Simulation summary

1. a-Ga-Zn-O (cation ratio Ga:Zn = 1:5), Zn atom (bonded to 4 O; 3.24 Å from the defect) at interstitial H (charge -1; as a hydroxyl; nearest metals Zn at 2.3 Å, Zn at 2.4 Å, Zn at 2.6 Å, Ga at 2.6 Å and Zn at 2.6 Å): r²SCAN (remark: not checked against measurements; a learned potential made the glass; metals trap two of the electrons, and in HSE06 such forms are almost never as stable as charge +1; includes a lasting rearrangement of the glass; without the cell's charged background, about 0.2 eV higher per unit of positive charge; with the core hole its sign may differ) initial-state Zn 1s binding-energy shift (relative to its element's mean in the defect-free film) -0.09 eV, initial-state Zn 1s binding-energy shift (relative to the same atom without the defect) 0.42 eV
2. amorphous In-Ga-Zn-O (In:Ga:Zn = 2:1:3), Zn atom (neighbours O at 1.88, 1.89 and 1.91 Å; nearest metal Ga at 3.20 Å; 2.55 Å from the defect) at an O vacancy (charge +2; the missing O was bonded to 1 Ga and 3 Zn; nearest metals Zn at 2.3 Å, Zn at 2.4 Å, Zn at 2.6 Å, Ga at 3.0 Å and Zn at 3.4 Å): r²SCAN (remark: not checked against measurements; a learned potential made the glass; without the cell's charged background, about 0.2 eV higher per unit of positive charge; with the core hole its sign may differ) initial-state Zn 1s binding-energy shift (relative to its element's mean in the defect-free film) 1.01 eV, initial-state Zn 1s binding-energy shift (relative to the same atom without the defect) 1.09 eV
3. amorphous In-Ga-Zn-O (In:Ga:Zn = 1:3:2), Zn atom (bonded to 4 O; 2.78 Å from the defect) at interstitial H (charge +1; as a hydroxyl; nearest metals Zn at 2.3 Å, Ga at 2.3 Å, Zn at 2.8 Å, Ga at 2.9 Å and Ga at 3.0 Å): r²SCAN (remark: not checked against measurements; a learned potential made the glass; includes a lasting rearrangement of the glass; without the cell's charged background, about 0.2 eV higher per unit of positive charge; with the core hole its sign may differ) initial-state Zn 1s binding-energy shift (relative to its element's mean in the defect-free film) 0.36 eV, initial-state Zn 1s binding-energy shift (relative to the same atom without the defect) 0.10 eV
4. a-In-Zn-O (cation ratio In:Zn = 1:5), Zn atom (with a share of the trapped electrons; neighbours O at 1.94, 1.97 and 2.01 Å; nearest metal In at 2.50 Å; 3.86 Å from the defect) at interstitial H (charge -1; as a hydroxyl; nearest metals Zn at 2.5 Å, Zn at 2.6 Å, Zn at 2.6 Å, Zn at 2.7 Å and In at 2.7 Å): r²SCAN (remark: not checked against measurements; a learned potential made the glass; it may ionize in a larger cell; metals trap two of the electrons, and in HSE06 such forms are almost never as stable as charge +1; includes a lasting rearrangement of the glass; without the cell's charged background, about 0.2 eV higher per unit of positive charge; with the core hole its sign may differ) initial-state Zn 1s binding-energy shift (relative to its element's mean in the defect-free film) 0.60 eV, initial-state Zn 1s binding-energy shift (relative to the same atom without the defect) 0.11 eV
5. a-In-Zn-O (cation ratio In:Zn = 1:2), Zn atom (bonded to 4 O; to 5 O without the defect; 3.81 Å from the defect) at an O vacancy holding one H (charge +1; as H on metal; the missing O was bonded to 3 In and 2 Zn; nearest metals Zn at 1.9 Å, In at 2.1 Å, In at 2.5 Å, In at 2.7 Å and Zn at 2.7 Å): r²SCAN (remark: not checked against measurements; a learned potential made the glass; without the cell's charged background, about 0.2 eV higher per unit of positive charge; with the core hole its sign may differ) initial-state Zn 1s binding-energy shift (relative to its element's mean in the defect-free film) -0.49 eV, initial-state Zn 1s binding-energy shift (relative to the same atom without the defect) 0.01 eV
6. amorphous Ga-Zn oxide (Ga:Zn = 1:1), Zn atom (bonded to 4 O and 1 H; to 4 O without the defect; 1.79 Å from the defect) at interstitial H (charge -1; as H on metal; nearest metals Zn at 1.6 Å, Zn at 1.8 Å, Ga at 2.8 Å, Zn at 2.9 Å and Zn at 2.9 Å): r²SCAN (remark: not checked against measurements; a learned potential made the glass; usually not the lowest form at this charge; without the cell's charged background, about 0.2 eV higher per unit of positive charge; with the core hole its sign may differ) initial-state Zn 1s binding-energy shift (relative to its element's mean in the defect-free film) 0.03 eV, initial-state Zn 1s binding-energy shift (relative to the same atom without the defect) -0.14 eV
7. a-Ga-Zn-O (cation ratio Ga:Zn = 1:2), Zn atom (neighbours O at 1.93, 1.95 and 2.02 Å; H at 1.66 Å; nearest metal Zn at 2.92 Å; 1.66 Å from the defect) at an O vacancy holding one H (charge -1; as H on metal; the missing O was bonded to 1 Ga and 2 Zn; nearest metals Zn at 1.4 Å, Ga at 1.6 Å, Zn at 2.3 Å, Zn at 3.2 Å and Zn at 3.3 Å): r²SCAN (remark: not checked against measurements; a learned potential made the glass; metals trap two of the electrons, and in HSE06 such forms are almost never as stable as charge +1; without the cell's charged background, about 0.2 eV higher per unit of positive charge; with the core hole its sign may differ) initial-state Zn 1s binding-energy shift (relative to its element's mean in the defect-free film) 0.22 eV, initial-state Zn 1s binding-energy shift (relative to the same atom without the defect) 0.57 eV
8. a-In-Zn-O (cation ratio In:Zn = 1:1), Zn atom (neighbours O at 1.95, 1.95 and 2.08 Å; H at 1.61 Å; nearest metal Zn at 2.72 Å; 1.61 Å from the defect) at interstitial H (charge -1; as H on metal; nearest metals Zn at 1.6 Å, Zn at 1.6 Å, In at 2.9 Å, In at 2.9 Å and In at 3.2 Å): r²SCAN (remark: not checked against measurements; a learned potential made the glass; usually not the lowest form at this charge; includes a lasting rearrangement of the glass; without the cell's charged background, about 0.2 eV higher per unit of positive charge; with the core hole its sign may differ) initial-state Zn 1s binding-energy shift (relative to its element's mean in the defect-free film) 0.44 eV, initial-state Zn 1s binding-energy shift (relative to the same atom without the defect) 0.37 eV
9. amorphous In-Ga-Zn-O (In:Ga:Zn = 1:1:4), Zn atom (bonded to 4 O; to 5 O without the defect; 3.72 Å from the defect) at interstitial H (charge +1; as a hydroxyl; nearest metals Zn at 2.4 Å, In at 2.5 Å, Zn at 2.5 Å, In at 2.6 Å and Zn at 2.7 Å): r²SCAN (remark: not checked against measurements; a learned potential made the glass; includes a lasting rearrangement of the glass; without the cell's charged background, about 0.2 eV higher per unit of positive charge; with the core hole its sign may differ) initial-state Zn 1s binding-energy shift (relative to its element's mean in the defect-free film) 0.31 eV, initial-state Zn 1s binding-energy shift (relative to the same atom without the defect) 0.20 eV
10. amorphous Ga-Zn oxide (Ga:Zn = 2:1), Zn atom (bonded to 4 O; 3.98 Å from the defect) at an O vacancy (charge +2; the missing O was bonded to 3 Ga; nearest metals Ga at 1.9 Å, Ga at 1.9 Å, Ga at 2.1 Å, Ga at 3.2 Å and Zn at 3.5 Å): r²SCAN (remark: not checked against measurements; a learned potential made the glass; includes a lasting rearrangement of the glass; without the cell's charged background, about 0.2 eV higher per unit of positive charge; with the core hole its sign may differ) initial-state Zn 1s binding-energy shift (relative to its element's mean in the defect-free film) 0.10 eV, initial-state Zn 1s binding-energy shift (relative to the same atom without the defect) 0.31 eV